[HSE06 (partly with r2SCAN force constants) + T-matrix] 3C-SiC in F-43m, substitutional sodium on the carbon site (Na_C), relaxed off-site Na configuration, +3 charge state (remark: not checked against measurements; the defect's scattering is probably a little low; a weak resonance can come from the cell's size; from a small supercell, whose images affect the defect strongly; rough, as an atom is too loosely held to be harmonic): resonance frequency for phonon scattering = 1.8 THz